First-principles data

La2YAlO6 (space group R-3) | DFT (PBE) | ΔEf -3.3 eV per atom
Ca3LaGe8 (space group P-4m2) | PET-OMAD-S (machine-learned potential) | ΔEf -0.5 eV per atom
Sr2HfTiO6 (space group Amm2) | DFT (PBE) (remark: doubtful: it includes the strain energy of another functional's geometry) | ΔEf -3.3 eV per atom
Sb2STe2 (space group R3m) | PET-OMAD-S+D3(BJ) (machine-learned potential) | ΔEf -0.2 eV per atom